Computed values

- Nb$_{4}$AuB$_{2}$S (P-6m2, no. 187): r²SCAN width of hyperbolic range 0.00 eV, mean interband ε2 from 800 to 2500 nm 34
- MgZn$_{5}$ (Cmmm, no. 65): r²SCAN width of hyperbolic range 0.00 eV, mean interband ε2 from 800 to 2500 nm 75